{"formula": "Rh(111) with adsorbed cyclo-C(CH3)CH2CH2CH2CH2", "xc": "r2SCAN+rVV10//rev-vdW-DF2", "remark": "the same calculation in rev-vdW-DF2 missed its lab check; some starts fell apart, so it may be short-lived; the slab's lower magnetic state isn't used", "formation energy ΔE_f with respect to gaseous CH4 and H2 [eV]": 4.14}
{"formula": "adsorbed CHCHCHO on Cu(111)", "xc": "rev-vdW-DF2", "net Bader charge of the adsorbate [e]": -0.66, "Δφ on adsorption at 0.9 nm² per adsorbate [eV]": -0.61, "harmonic ν_max of the adsorbate [cm⁻¹]": 3029}